Computed values

[HSE06 hybrid DFT] Ba3Ag2Sn2 in C2/m, (010) surface, 12.4 Å film: WF = 2.63 eV
[r2SCAN meta-GGA] CoPdNi2 in I-4m2, neutral Ni-on-Co antisite, 32-atom cell: mean density of states in a window of roughly ±0.4 eV centred on E_F = 1.053 states/eV per atom, spin polarization near E_F = -73.12 %, total spin moment per cell = 29.51 μB, maximum local spin moment = 2.114 μB
[HSE06 hybrid DFT] (100) Ni3Fe surface in P4/nmm, #129, 7.3 Å film: calculated energy gap = 0.00 eV
[HSE06 hybrid DFT] SrCuTeO6 in P312 (remark: doubtful: the run may have ended in a false, metastable or unconverged electronic or spin state): mean density of states in a window of roughly ±0.4 eV centred on E_F = 0.225 states/eV per atom, spin polarization near E_F = 100 %, maximum local spin moment = 0.755 μB
[r2SCAN meta-GGA] LuAgTe2 in P-3m1, #164, I incorporated on the Te sublattice (I_Te), 1 in 18: substitution energy E_sub = 0.54 eV
[HSE06 hybrid DFT] (010) La6PtSe5 surface in C2/m, #12, 19.1 Å film (remark: doubtful: this k-mesh is coarse for a metal): WF = 2.48 eV
[r2SCAN meta-GGA] SrMnNiAs2 in I-4m2, #119, Co incorporated on the Mn sublattice (Co_Mn), 1 in 5: cell parameter a = 4.024 Å, mean dopant-site bond length (CN = 4) = 2.316 Å, relative change in volume per atom = -1.603 %
[rev-vdW-DF2] Zr3S4Se2 in P-3m1, Te substituting for Se, 1 in 14 (remark: doubtful: it includes the strain energy of another functional's geometry): substitution energy E_sub = 0.80 eV